DFT results

compound & space group & theory & result \\
\hline
LiCdZnF6 & P42nm, No. 102 & r²SCAN & N(E_F) 0.26 per eV per atom \\
YScH2Cl4 & P-6m2 & r2SCAN+rVV10 & average Bader volume of Y 12.7 Å³; average Bader volume of Sc 9.8 Å³; average Bader volume of H 6.6 Å³; average Bader volume of Cl 27.4 Å³ \\
SrIr2GaSn & P4/nmm & r²SCAN & electric field gradient V_zz at Sr -0.39 ×10²¹ V/m²; η of the EFG at Sr 0.00; absolute value of the nuclear quadrupole coupling constant of strontium 2.91 MHz; highest NQR transition frequency for Sr 0.485 MHz; electric field gradient V_zz at Ga 2.06 ×10²¹ V/m²; η of the EFG at Ga 0.00 \\
LaAg2InF8 & P2/m, No. 10 & r2SCAN shifted to the HSE06 gap & n_∞ 1.60; clamped-ion dielectric permittivity ε(∞) 2.58; refractive index n (λ = 589 nm) 1.62; optical birefringence (λ → ∞) 0.008; birefringence at 589 nm 0.008; Abbe no. 58 \\
Y2MgCu2 & P4/mbm, No. 127 & r²SCAN & mean imaginary dielectric constant ε₂ due to interband transitions at wavelengths of 800 to 2500 nm 37 \\
ordered Mg2In0.5Ga0.5 & C2/m, No. 12 & r²SCAN & spectral width of the hyperbolic regime 0.00 eV; mean imaginary dielectric constant ε₂ due to interband transitions at wavelengths of 800 to 2500 nm 51 \\
Sc4Ir2Al & R-3m & r²SCAN & wavelength of the reflectance dip 460 nm; dip reflectivity R_dip 38 % \\
C28H34N8O8S2 & P-1 & r2SCAN+rVV10 & formation energy -0.26 eV per atom \\